{"compound": "Be5Cd2Te7", "space_group": "R3m, #160", "method": "DFT-r2SCAN", "cell volume per atom [A^3/atom]": 26.0}